DFT results

Within transition-state theory on rev-vdW-DF2//r2SCAN+rVV10, the reaction SiMe3Cl → C3H8ClSi* + H* (by C-H scission; SiMe3Cl = chlorotrimethylsilane) on bare (110) face of tungsten (1.13 nm² periodic slab, gas held at 10 Pa) (remark: this method missed its lab check on sticking probabilities; with estimated vibrations) is found to have an Arrhenius activation energy Ea with the adsorbed state as initial state, T = 250 °C of 0.44 eV, a lg(k/s⁻¹) for the reaction starting from the adsorbed state, 250 °C of 7.9, a log10 of the back-reaction rate constant in s⁻¹ at 250 °C of 2.0 and a base-10 logarithm of the reactive sticking coefficient, 250 °C of -2.5. The reaction SiH3(NiPr2) → SiH2(NiPr2)* + H* (SiH3(NiPr2) = (diisopropylamino)silane) at a full inhibitor layer of butanethiol (bound by BuSH → C4H9S* + ½ H2; 6.1 per nm²) on bare Cu(111) (1.48 nm² cell, gas at 10 Pa) was studied in transition-state theory on r2SCAN+rVV10 (remark: not checked against measurements; a surface atom is drawn up, over an unknown barrier; from a constrained structure, not a true saddle; with estimated vibrations), where its Arrhenius activation energy Ea with the adsorbed state as initial state, T = 250 °C equals 3.56 eV, its log10 of the prefactor of the reaction from the adsorbed state in s⁻¹ at 250 °C equals 12.4, its lg(k/s⁻¹) for the reaction starting from the adsorbed state, 250 °C equals -21.9 and its base-10 logarithm of the reactive sticking coefficient, 250 °C equals -37.2. Within transition-state theory on rev-vdW-DF2//r2SCAN+rVV10, the reaction O-H* + Si3H8 → O-SiH(SiH3)2* + H2 on amorphous Al₂O₃ surface with an OH density of 7.2 nm⁻² (1.11 nm² periodic slab, gas held at 10 Pa) (remark: this method missed its lab check on sticking probabilities; a higher saddle may lie on the way; includes a surface proton's move; one patch of a glass that a learned potential made; other bonds change too; the slab has a lower form) is found to have an Arrhenius activation energy Ea with the adsorbed state as initial state, T = 250 °C of 0.84 eV and a lg(k/s⁻¹) for the reaction starting from the adsorbed state, 250 °C of 3.3. The reaction MoO2Br* + H2 → MoHO2* + HBr on methylated amorphous SiO2 (a model of SiOCH), with 2.8 Si-CH3 and 1.4 OH per nm², carrying the product of O-H* + MoO2Br2 → O-MoO2Br* + HBr (1.45 nm² cell, gas at 10 Pa) was studied in transition-state theory on r2SCAN+rVV10 (remark: not checked against measurements; one patch of a glass that a learned potential made; the slab may have a lower form), where its Arrhenius activation energy Ea with the adsorbed state as initial state, T = 250 °C equals 1.42 eV, its log10 of the prefactor of the reaction from the adsorbed state in s⁻¹ at 250 °C equals 9.8, its lg(k/s⁻¹) for the reaction starting from the adsorbed state, 250 °C equals -3.9, its log10 of the back-reaction rate constant in s⁻¹ at 250 °C equals 10.2, its Arrhenius desorption energy E_des of the gaseous product, T = 250 °C equals 0.24 eV and its log10 of the attempt frequency for desorption of the volatile product in s⁻¹ at 250 °C equals 14.5. The reaction Hf(NMe2)4 → C8H23HfN4* + H* (by C-H scission; Hf(NMe2)4 = tetrakis(dimethylamido)hafnium) at a full inhibitor layer of 1,3-dimethylimidazol-2-ylidene (bound by IMe → C5H7N2* + ½ H2; 3.8 per nm²), less one molecule per cell, on bare (0001) face of ruthenium (1.57 nm² periodic slab, gas held at 10 Pa) was studied in transition-state theory on r2SCAN+rVV10 (remark: not checked against measurements; with estimated vibrations), where its Arrhenius activation energy Ea with the adsorbed state as initial state, T = 250 °C equals 1.09 eV, its log10 of the prefactor of the reaction from the adsorbed state in s⁻¹ at 250 °C equals 8.6, its lg(k/s⁻¹) for the reaction starting from the adsorbed state, 250 °C equals -1.9, its log10 of the back-reaction rate constant in s⁻¹ at 250 °C equals 2.8 and its base-10 logarithm of the reactive sticking coefficient, 250 °C equals -11.7. The reaction N-H* + Hf(NEtMe)4 → N-Hf(NEtMe)3* + HNEtMe (Hf(NEtMe)4 = tetrakis(ethylmethylamido)hafnium) at a full inhibitor layer of acetylacetone (enol) (bound by Hacac + NH2* → C5H7O2* + NH3; 3.4 per nm²), less one molecule per cell, on amorphous Si₃N₄ with 4.3×10¹⁴ cm⁻² NH₂ and 4.3×10¹⁴ cm⁻² NH (1.16 nm² periodic slab, gas held at 10 Pa) was studied in transition-state theory on r2SCAN+rVV10 (remark: not checked against measurements; crowded by its periodic images; from a constrained structure, not a true saddle; its edge-sharing tetrahedra may be unusually reactive; one patch of a glass that a learned potential made; the slab has a lower form; with estimated vibrations), where its Arrhenius activation energy Ea with the adsorbed state as initial state, T = 250 °C equals 2.60 eV, its log10 of the prefactor of the reaction from the adsorbed state in s⁻¹ at 250 °C equals 13.1 and its lg(k/s⁻¹) for the reaction starting from the adsorbed state, 250 °C equals -11.9. Within transition-state theory on optB88-vdW//r2SCAN+rVV10, the reaction O-[C4H12NSi]* + Hf(NMe2)4 → O-Hf(NMe2)3* + [C4H12NSi]NMe2* (Hf(NMe2)4 = tetrakis(dimethylamido)hafnium) at a full inhibitor layer of bis(dimethylamino)dimethylsilane (bound by SiMe2(NMe2)2 + H* → SiC4H12N* + C2H7N; 2.3 per nm²) on hydroxylated monoclinic ZrO2(-111), with 4.5 bridging OH per nm² (1.33 nm² cell, gas at 10 Pa) (remark: not checked against measurements; from a constrained structure, not a true saddle; the reference layer relaxed to a lower form; with estimated vibrations) is found to have an Arrhenius activation energy Ea with the adsorbed state as initial state, T = 250 °C of 3.99 eV, a lg(k/s⁻¹) for the reaction starting from the adsorbed state, 250 °C of -31.4 and a base-10 logarithm of the reactive sticking coefficient, 250 °C of -44.2. The reaction SiMe3(NMe2) → C5H14NSi* + H* (by C-H scission; SiMe3(NMe2) = (dimethylamino)trimethylsilane) on bare TiSi₂ (C54) (001) (1.57 nm² periodic slab, gas held at 10 Pa) was studied in transition-state theory on optB88-vdW//r2SCAN+rVV10 (remark: r2SCAN+rVV10 missed its lab check on sticking probabilities; includes a rearrangement of the surface; the slab has a lower form), where its Arrhenius activation energy Ea with the adsorbed state as initial state, T = 250 °C equals 0.84 eV and its lg(k/s⁻¹) for the reaction starting from the adsorbed state, 250 °C equals 4.4. Within transition-state theory on r2SCAN+rVV10, the reaction OH* + toluidine → C7H8N* + H2O (toluidine = p-toluidine) on amorphous HfO₂ surface with an OH density of 6.7 nm⁻² (1.19 nm² periodic slab, gas held at 10 Pa) (remark: this method missed its lab check on sticking probabilities; one patch of a glass that a learned potential made; with estimated vibrations) is found to have an Arrhenius activation energy Ea with the adsorbed state as initial state, T = 250 °C of 0.99 eV, a log10 of the prefactor of the reaction from the adsorbed state in s⁻¹ at 250 °C of 12.8, a lg(k/s⁻¹) for the reaction starting from the adsorbed state, 250 °C of 3.3 and a base-10 logarithm of the reactive sticking coefficient, 250 °C of -7.3. The reaction Ru(EtCp)2 → C14H17Ru* + H* (by C-H scission, and then H2O leaves to the gas; Ru(EtCp)2 = bis(ethylcyclopentadienyl)ruthenium) at a full inhibitor layer of acetic acid (bound by AcOH + OH* → C2H3O2* + H2O; 5.6 per nm²), less one molecule per cell, on Cu₂O(100) with 5.6 bridging OH/nm² (model of native copper oxide) (1.43 nm² periodic slab, gas held at 10 Pa) was studied in transition-state theory on r2SCAN+rVV10 (remark: not checked against measurements; with estimated vibrations), where its Arrhenius activation energy Ea with the adsorbed state as initial state, T = 250 °C equals 1.40 eV, its log10 of the prefactor of the reaction from the adsorbed state in s⁻¹ at 250 °C equals 12.8, its lg(k/s⁻¹) for the reaction starting from the adsorbed state, 250 °C equals -0.7, its log10 of the back-reaction rate constant in s⁻¹ at 250 °C equals 8.9, its Arrhenius desorption energy E_des of the gaseous product, T = 250 °C equals 0.82 eV and its log10 of the attempt frequency for desorption of the volatile product in s⁻¹ at 250 °C equals 16.5. The reaction H2 → H* + H* on clean (100) surface of TiC (1.21 nm² periodic slab, gas held at 10 Pa) was studied in transition-state theory on rev-vdW-DF2//r2SCAN+rVV10 (remark: r2SCAN+rVV10 missed its lab check on barriers), where its Arrhenius activation energy Ea with the adsorbed state as initial state, T = 250 °C equals 0.72 eV, its lg(k/s⁻¹) for the reaction starting from the adsorbed state, 250 °C equals 4.8, its log10 of the back-reaction rate constant in s⁻¹ at 250 °C equals -1.8 and its log10 of the site-normalized forward reaction rate in s⁻¹ at 250 °C, treating the reaction as irreversible equals -3.8. Within transition-state theory on optB88-vdW//r2SCAN+rVV10, the reaction OH* + EtOH → OEt* + H2O (EtOH = ethanol) on Mo native oxide, modeled as a-MoO₃ with 4.1 OH/nm² (1.46 nm² periodic slab, gas held at 10 Pa) (remark: r2SCAN+rVV10 missed its lab check on sticking probabilities; one patch of a glass that a learned potential made) is found to have an Arrhenius activation energy Ea with the adsorbed state as initial state, T = 250 °C of 0.88 eV, a lg(k/s⁻¹) for the reaction starting from the adsorbed state, 250 °C of 4.0 and a base-10 logarithm of the reactive sticking coefficient, 250 °C of -2.5. The reaction BuSH → SBu* + H* (by S-H scission, opening one of the surface's Si-Ge bonds; BuSH = butanethiol) on Si₀.₅Ge₀.₅(100)-(2×1) slab with one H adsorbed on each atom of the surface dimers (1.22 nm² periodic slab, gas held at 10 Pa) was studied in transition-state theory on r2SCAN+rVV10 (remark: this method missed its lab check on sticking probabilities; a higher saddle may lie on the way; one random arrangement of the alloy; the saddle covers only part of the step), where its Arrhenius activation energy Ea with the adsorbed state as initial state, T = 250 °C equals 1.15 eV, its log10 of the prefactor of the reaction from the adsorbed state in s⁻¹ at 250 °C equals 11.5, its lg(k/s⁻¹) for the reaction starting from the adsorbed state, 250 °C equals 0.4, its log10 of the back-reaction rate constant in s⁻¹ at 250 °C equals -1.9 and its log10 of the site-normalized forward reaction rate in s⁻¹ at 250 °C, treating the reaction as irreversible equals -9.1. Within transition-state theory on rev-vdW-DF2//r2SCAN+rVV10, the reaction Ru(EtCp)2 → C14H17Ru* + H* (by C-H scission, on the surface's metal atoms; Ru(EtCp)2 = bis(ethylcyclopentadienyl)ruthenium) at a full inhibitor layer of hexamethyldisilazane (bound by SiMe3(NHSiMe3) → Si2C6H18N* + ½ H2; 1.7 per nm²) on clean (100) surface of TiN (1.78 nm² periodic slab, gas held at 10 Pa) (remark: not checked against measurements; its electronic state is in doubt; with estimated vibrations) is found to have an Arrhenius activation energy Ea with the adsorbed state as initial state, T = 250 °C of 2.32 eV, a lg(k/s⁻¹) for the reaction starting from the adsorbed state, 250 °C of -8.8, a log10 of the back-reaction rate constant in s⁻¹ at 250 °C of 8.0 and a base-10 logarithm of the reactive sticking coefficient, 250 °C of -19.6. Within transition-state theory on HSE06-D3(BJ)//r2SCAN+rVV10, the reaction O-H* + Ru(tmm)(CO)3 → O-Ru(CO)3(tmm·H)* (Ru(tmm)(CO)3 = tricarbonyl(trimethylenemethane)ruthenium) on amorphous TiO₂ surface with an OH density of 4.1 nm⁻² (1.46 nm² periodic slab, gas held at 10 Pa) (remark: r2SCAN+rVV10 missed its lab check on sticking probabilities; one patch of a glass that a learned potential made) is found to have an Arrhenius activation energy Ea with the adsorbed state as initial state, T = 250 °C of 1.21 eV, a lg(k/s⁻¹) for the reaction starting from the adsorbed state, 250 °C of 0.7, a log10 of the back-reaction rate constant in s⁻¹ at 250 °C of -0.7 and a log10 of the site-normalized forward reaction rate in s⁻¹ at 250 °C, treating the reaction as irreversible of -3.5. The reaction Hacac → C5H7O2* + H* (by C-H scission; Hacac = acetylacetone (enol)) on bare Mo(110) (1.12 nm² cell, gas at 10 Pa) was studied in transition-state theory on optB88-vdW//r2SCAN+rVV10 (remark: r2SCAN+rVV10 missed its lab check on sticking probabilities), where its Arrhenius activation energy Ea with the adsorbed state as initial state, T = 250 °C equals 0.14 eV, its lg(k/s⁻¹) for the reaction starting from the adsorbed state, 250 °C equals 11.9, its log10 of the back-reaction rate constant in s⁻¹ at 250 °C equals 5.5 and its base-10 logarithm of the reactive sticking coefficient, 250 °C equals 0.0. The reaction [C4H9S]* + HfCl4 → Cl* + [C4H9S]HfCl3 at a full inhibitor layer of butanethiol (bound by BuSH + OH* → C4H9S* + H2O; 5.7 per nm²) on wurtzite CoO(0001) with 5.7 bridging OH per nm² (a model of native cobalt oxide) (1.40 nm² periodic slab, gas held at 10 Pa) was studied in transition-state theory on optB88-vdW//r2SCAN+rVV10 (remark: not checked against measurements; from a constrained structure, not a true saddle; this method nearly closes the oxide's gap; with estimated vibrations), where its Arrhenius activation energy Ea with the adsorbed state as initial state, T = 250 °C equals 3.34 eV, its lg(k/s⁻¹) for the reaction starting from the adsorbed state, 250 °C equals -20.5 and its base-10 logarithm of the reactive sticking coefficient, 250 °C equals -33.9.